Computed values

* interfacial P in the Mo(110)/N-TaN(0001) coincidence interface (N-terminated TaN, WC structure type), one solute per 1.05 nm² of interface, lattice-matched at 15:14 surface cells with a 0.4° twist, mismatch strain of 1.4% and -0.7% taken up by TaN: r2SCAN (remark: not checked against measurements; an idealized interface, with no sites tried inside the TaN; the fracture surfaces are metastable) surface segregation energy, substitutional solute in bulk Mo to the TaN fracture surface, negative if bound -1.49 eV